{"compound": "CsAgPdBr₆", "space_group": "F4̄3m", "method": "r2SCAN+rVV10", "field gradient Vzz at Br [10²¹ V/m²]": 61.65, "asymmetry η of the gradient at Br": 0.10, "quadrupole resonance frequency of ⁷⁹Br [MHz]": 230.45, "quadrupole coupling of ⁷⁹Br [MHz]": 460.15}
{"compound": "Bi₂BrF₇", "space_group": "Imm2", "method": "r2SCAN+rVV10", "field gradient Vzz at Br [10²¹ V/m²]": 165.53, "asymmetry η of the gradient at Br": 0.03, "quadrupole resonance frequency of ⁷⁹Br [MHz]": 617.9, "quadrupole coupling of ⁷⁹Br [MHz]": 1235.6}
{"compound": "InBr₃", "space_group": "C2/m", "method": "r2SCAN+rVV10", "field gradient Vzz at Br [10²¹ V/m²]": -28.49, "asymmetry η of the gradient at Br": 0.34, "quadrupole resonance frequency of ⁷⁹Br [MHz]": 108.3, "quadrupole coupling of ⁷⁹Br [MHz]": 212.7}
{"compound": "GeBrF₅", "space_group": "C2/c", "method": "r2SCAN+rVV10", "field gradient Vzz at Br [10²¹ V/m²]": 179.40, "asymmetry η of the gradient at Br": 0.01, "quadrupole resonance frequency of ⁷⁹Br [MHz]": 669.57, "quadrupole coupling of ⁷⁹Br [MHz]": 1339.13}
{"compound": "TlAuBr4", "space_group": "C2/c", "method": "r2SCAN+rVV10", "field gradient Vzz at Br [10²¹ V/m²]": 57.10, "asymmetry η of the gradient at Br": 0.06, "quadrupole resonance frequency of ⁷⁹Br [MHz]": 213.2, "quadrupole coupling of ⁷⁹Br [MHz]": 426.2}
{"compound": "PtNbNBr₄", "space_group": "P4", "system": "element: Br", "method": "r2SCAN+rVV10 with spin-orbit coupling", "field gradient Vzz at Br [10²¹ V/m²]": 43.08, "asymmetry η of the gradient at Br": 0.40, "quadrupole coupling of ⁷⁹Br [MHz]": 321.5, "quadrupole resonance frequency of ⁷⁹Br [MHz]": 164.9}
{"compound": "AlTeBr₃Cl₄", "space_group": "P2₁3", "system": "element: Br", "method": "r²SCAN", "field gradient Vzz at Br [10²¹ V/m²]": 63.14, "asymmetry η of the gradient at Br": 0.02, "quadrupole coupling of ⁷⁹Br [MHz]": 471.3, "quadrupole resonance frequency of ⁷⁹Br [MHz]": 235.7}
{"compound": "Ag₂PtBr₆", "space_group": "R3̄", "method": "r2SCAN+rVV10", "field gradient Vzz at Br [10²¹ V/m²]": 50.06, "asymmetry η of the gradient at Br": 0.24, "quadrupole resonance frequency of ⁷⁹Br [MHz]": 188.7, "quadrupole coupling of ⁷⁹Br [MHz]": 373.7}
{"compound": "PdBr₄", "space_group": "P2/c", "method": "r²SCAN", "field gradient Vzz at Br [10²¹ V/m²]": 64.89, "asymmetry η of the gradient at Br": 0.10, "quadrupole resonance frequency of ⁷⁹Br [MHz]": 242.6, "quadrupole coupling of ⁷⁹Br [MHz]": 484.3}
{"compound": "AuOBr", "space_group": "P21/c", "system": "element: Br", "method": "r2SCAN+D4 with spin-orbit coupling", "field gradient Vzz at Br [10²¹ V/m²]": 70.68, "asymmetry η of the gradient at Br": 0.14, "quadrupole coupling of ⁷⁹Br [MHz]": 527.6, "quadrupole resonance frequency of ⁷⁹Br [MHz]": 264.7}
{"compound": "Na₂PdBr₆", "space_group": "P3̄1m", "method": "r²SCAN", "field gradient Vzz at Br [10²¹ V/m²]": 59.77, "asymmetry η of the gradient at Br": 0.17, "quadrupole resonance frequency of ⁷⁹Br [MHz]": 224.1, "quadrupole coupling of ⁷⁹Br [MHz]": 446.1}
{"compound": "CuAuBr4", "space_group": "I-4", "method": "r2SCAN+rVV10", "field gradient Vzz at Br [10²¹ V/m²]": 50.47, "asymmetry η of the gradient at Br": 0.62, "quadrupole resonance frequency of ⁷⁹Br [MHz]": 199.9, "quadrupole coupling of ⁷⁹Br [MHz]": 376.7}
{"compound": "vacancy-ordered double perovskite Cs2PdBr6", "space_group": "Fm-3m", "method": "r2SCAN+rVV10", "field gradient Vzz at Br [10²¹ V/m²]": 56.23, "asymmetry η of the gradient at Br": 0.00, "quadrupole resonance frequency of ⁷⁹Br [MHz]": 209.87, "quadrupole coupling of ⁷⁹Br [MHz]": 419.73}
{"compound": "BaPdBr₆", "space_group": "R3̄", "system": "element: Br", "method": "r²SCAN", "field gradient Vzz at Br [10²¹ V/m²]": 54.25, "asymmetry η of the gradient at Br": 0.23, "quadrupole coupling of ⁷⁹Br [MHz]": 404.9, "quadrupole resonance frequency of ⁷⁹Br [MHz]": 204.2}
{"compound": "Tl₂PtBr₄", "space_group": "I4/mmm", "method": "r²SCAN", "field gradient Vzz at Br [10²¹ V/m²]": 36.90, "asymmetry η of the gradient at Br": 0.11, "quadrupole resonance frequency of ⁷⁹Br [MHz]": 138.0, "quadrupole coupling of ⁷⁹Br [MHz]": 275.4}
{"compound": "cubic K₂PdBr₆", "method": "r2SCAN+rVV10", "field gradient Vzz at Br [10²¹ V/m²]": 54.28, "asymmetry η of the gradient at Br": 0.00, "quadrupole resonance frequency of ⁷⁹Br [MHz]": 202.6, "quadrupole coupling of ⁷⁹Br [MHz]": 405.19}